* La2AgAuZn4 in #38: DFT (r2SCAN) 400–700 nm absorption cross section per volume of a sphere in water in the small-particle limit 20 μm²/μm³, 700–1350 nm absorption cross section per volume of a sphere in water in the small-particle limit 5.4 μm²/μm³
* NbVB in #139: DFT (r2SCAN) 400–700 nm absorption cross section per volume of a sphere in water in the small-particle limit 12 μm²/μm³, 700–1350 nm absorption cross section per volume of a sphere in water in the small-particle limit 4.4 μm²/μm³
* Pd7SnSi2 in I4/mmm: DFT (r2SCAN) 400–700 nm absorption cross section per volume of a sphere in water in the small-particle limit 19 μm²/μm³, 700–1350 nm absorption cross section per volume of a sphere in water in the small-particle limit 6.1 μm²/μm³
* Ni4Zn3Si in #123: DFT (r2SCAN) 400–700 nm absorption cross section per volume of a sphere in water in the small-particle limit 24 μm²/μm³, 700–1350 nm absorption cross section per volume of a sphere in water in the small-particle limit 5.2 μm²/μm³
* ScHfSnC in #164: DFT (r2SCAN) 400–700 nm absorption cross section per volume of a sphere in water in the small-particle limit 16 μm²/μm³, 700–1350 nm absorption cross section per volume of a sphere in water in the small-particle limit 5.2 μm²/μm³
* Sc2RuAg in #225: DFT (r2SCAN) 400–700 nm absorption cross section per volume of a sphere in water in the small-particle limit 19 μm²/μm³, 700–1350 nm absorption cross section per volume of a sphere in water in the small-particle limit 5.4 μm²/μm³
* NiAlTe in #160: r2SCAN+rVV10 400–700 nm absorption cross section per volume of a sphere in water in the small-particle limit 13 μm²/μm³, 700–1350 nm absorption cross section per volume of a sphere in water in the small-particle limit 1.5 μm²/μm³
* Mg4AuIn in #47: DFT (r2SCAN) 400–700 nm absorption cross section per volume of a sphere in water in the small-particle limit 12 μm²/μm³, 700–1350 nm absorption cross section per volume of a sphere in water in the small-particle limit 5.0 μm²/μm³
* TaRu in #65: DFT (r2SCAN) 400–700 nm absorption cross section per volume of a sphere in water in the small-particle limit 8.7 μm²/μm³, 700–1350 nm absorption cross section per volume of a sphere in water in the small-particle limit 4.4 μm²/μm³
* YIn in #62: DFT (r2SCAN) 400–700 nm absorption cross section per volume of a sphere in water in the small-particle limit 17 μm²/μm³, 700–1350 nm absorption cross section per volume of a sphere in water in the small-particle limit 4.8 μm²/μm³
* Hf4Al11Si in #47: DFT (r2SCAN) 400–700 nm absorption cross section per volume of a sphere in water in the small-particle limit 11 μm²/μm³, 700–1350 nm absorption cross section per volume of a sphere in water in the small-particle limit 4.3 μm²/μm³
* Sc4Bi2SbSe in #10: r2SCAN+rVV10 400–700 nm absorption cross section per volume of a sphere in water in the small-particle limit 13 μm²/μm³, 700–1350 nm absorption cross section per volume of a sphere in water in the small-particle limit 6.0 μm²/μm³